We ran r2SCAN meta-GGA on PdSb deposited on Ge(001) and found that its interfacial energy γ is 0.65 J m⁻².

We ran r2SCAN+rVV10 with HSE06 band edges on orthorhombic FeP2(010) grown on orthorhombic Si2N2O(110) and found that its valence band offset ΔE_v (positive if lower in Si2N2O) is 1.37 eV and its conduction band offset ΔE_c (positive if lower in Si2N2O) is -3.67 eV.

We ran r2SCAN+rVV10 with HSE06 band edges on monoclinic TiS3(10-1) grown on monoclinic Ca3WO6(10-1) and found that its valence band offset ΔE_v (positive if lower in Ca3WO6) is 2.36 eV and its conduction band offset ΔE_c (positive if lower in Ca3WO6) is -1.18 eV.

We ran r2SCAN+rVV10 on Ti(0001)/Ti5Si3(10−10) and found that its interface separation energy is 4.27 J m⁻², its metal–substrate work of adhesion W_a (not exceeding 2σ_metal) is 4.27 J m⁻², its wetting angle is 39 degrees and its interfacial separation is 2.02 Å.

When F-43m AlP(100) on I-42m Cu2WS4(001) is calculated with r2SCAN+rVV10 with HSE06 band edges, the valence band offset ΔE_v (positive if lower in Cu2WS4) is 1.50 eV and the conduction band offset ΔE_c (positive if lower in Cu2WS4) is 1.46 eV.

When Bi3Lu/a-HfO2 is calculated with r2SCAN meta-GGA (remark: a learned potential made the glass; this method failed a lab check: effective work function on HfO₂), the effective work function is 3.636 eV.

When trigonal GaPO4(10-12) grown on cubic NdPdBi(110) is calculated with r2SCAN+rVV10 with HSE06 band edges (remark: 4f levels left out), the valence band offset ΔE_v (positive if lower in NdPdBi) is -4.35 eV and the conduction band offset ΔE_c (positive if lower in NdPdBi) is 2.15 eV.

We ran dielectric-dependent PBE0 on an a-Be0.6Ta0.4O1.6/GaN stack (remark: a learned potential made the glass) and found that its calculated gate dielectric bandgap is 6.222 eV.

When V3Sn deposited on diamond(001) is calculated with r2SCAN meta-GGA, the interfacial energy γ is 3.04 J m⁻².

We ran r2SCAN+rVV10 on rhombohedral LiCoO2(0001)/cubic Mg2Sn(111) and found that its work of separation per unit area is 1.12 J m⁻², its minimum interfacial distance is 2.03 Å and its interfacial dipole is -3.25 eV.

We ran HSE06 hybrid DFT on As substituting for Ge at the NiGe(010)/Ge(001) interface (1.55×10¹⁴ per cm²) (remark: the reference site may not be converged; an idealized interface; the same calculation in r2SCAN failed its lab check) and found that its dopant segregation energy (interface minus Ge bulk) is -0.88 eV, its dopant energy at the interface relative to that in bulk NiGe is -0.28 eV and its relative solute energy in bulk NiGe (solute in bulk Ge taken as zero) is -0.60 eV.

When Pm-3m MgAg(110) on P-3m1 PtSe2(0001) is calculated with r2SCAN+rVV10, the work of separation per unit area is 1.00 J m⁻², the minimum interfacial distance is 2.62 Å and the contact potential V_c is -0.75 eV.

When crystalline ReTa/a-HfO2 is calculated with r2SCAN with HSE06 band edges (remark: a learned potential made the glass; doubtful), the hole barrier height is 3.915 eV.

We ran r2SCAN+rVV10 on cubic Ag(100)/hexagonal NbN(10-10) and found that its work of separation per unit area is 1.86 J m⁻², its minimum interfacial distance is 2.26 Å and its contact potential V_c is -1.36 eV.

We ran r2SCAN+rVV10 on trigonal Sc2C(01-11)/rhombohedral KLaTe2(01-12) and found that its minimum interfacial distance is 2.60 Å and its interfacial dipole is -1.00 eV.

When Ag(001)/baddeleyite-type ZrO2(001) is calculated with r2SCAN+rVV10 with HSE06 band edges, the electron barrier height is 1.11 eV.

We ran r2SCAN with HSE06 band edges on SnP3 deposited on diamond(001) (remark: this method failed its lab check) and found that its electron barrier height is 3.50 eV and its hole barrier height is 1.80 eV.

When Mo3Ta on amorphous HfSiO4 is calculated with r2SCAN meta-GGA (remark: a learned potential made the glass; this method failed a lab check: effective work function on HfO₂), the effective work function is 4.221 eV.

When orthorhombic SrRuO3(010)/cubic Ba2MgWO6(100) is calculated with r2SCAN+rVV10 (remark: this method failed a lab check: work of separation), the work of separation per unit area is 3.14 J m⁻².

When P-421m BaSe3(001) on Fm-3m SrTe(100) is calculated with r2SCAN+rVV10, the work of separation per unit area is 0.35 J m⁻², the minimum interfacial distance is 2.99 Å and the interfacial dipole is 0.58 eV.

We ran r2SCAN with HSE06 band edges on Pt3Pb deposited on GaN(000-1) (remark: this method failed its lab check) and found that its electron barrier height is 1.72 eV and its hole barrier height is 1.44 eV.

We ran dielectric-dependent PBE0 on an a-La0.6Ta0.4O1.9/MoS2 monolayer stack (remark: a learned potential made the glass; this method failed its lab check) and found that its calculated gate dielectric bandgap is 5.873 eV.

We ran r2SCAN meta-GGA on crystalline Rh3Ta/a-Al2O3, interfacial oxygen 7 nm⁻² (remark: a learned potential made the glass) and found that its work function Φ of the detached electrode is 5.794 eV and its rigid work of separation is 2.577 J m⁻².

When P-4m2 AlGaAs2(112) [zincblende (110)] on P-4m2 AlInP2(112) [zincblende (110)], fit 2 is calculated with r2SCAN+rVV10, the work of separation per unit interface area is 1.93 J m⁻², the minimum distance across the interface is 2.36 Å and the interfacial dipole is 0.08 eV.

When La5Si3 deposited on Si(111), with interfacial F is calculated with r2SCAN with HSE06 band edges (remark: this method failed its lab check), the electron barrier height is 0.43 eV and the hole barrier height is 0.69 eV.

When tetragonal ThOS(001) grown on hexagonal CdS(10-10) is calculated with r2SCAN+rVV10 with HSE06 band edges, the valence band offset ΔE_v (positive if lower in CdS) is -0.17 eV and the conduction band offset ΔE_c (positive if lower in CdS) is -0.51 eV.

We ran HSE06+SOC on the InAsP (P fraction 0.25)/InAs heterojunction, strained to InAs0.5625P0.4375 (110) and found that its conduction band offset ΔE_c (positive if lower in InAs0.75P0.25) is -0.090 eV, its valence band offset ΔE_v (positive if lower in InAs) is -0.123 eV, its calculated band gap of InAs0.75P0.25 is 0.567 eV and its calculated band gap of InAs is 0.354 eV.

We ran r2SCAN+rVV10 on monolayer SnSe on Pb(111) and found that its unrelaxed W_sep is 0.498 J m⁻², its interfacial spacing is 3.254 Å, its work function Φ of the contact is 3.826 eV and its sheet-induced vacuum level shift is 0.090 eV.

We ran r2SCAN+rVV10 on a vertical SiH/MoSi2N4 heterostructure of monolayers and found that its interface binding energy is 11.10 meV/Å², its interlayer spacing is 2.607 Å and its interfacial dipole is 0.057 eV.

When YB12 on GaP(001) is calculated with r2SCAN meta-GGA, the interfacial energy γ is 1.38 J m⁻².

We ran r2SCAN+rVV10 on Pnma Ru2Si(100) on P63mc ZnS(10-10) [4H polytype] (remark: this method failed a lab check: work of separation) and found that its work of separation per unit area is 1.95 J m⁻².

When NiP deposited on Si(001) is calculated with r2SCAN meta-GGA, the interfacial energy γ is 0.89 J m⁻².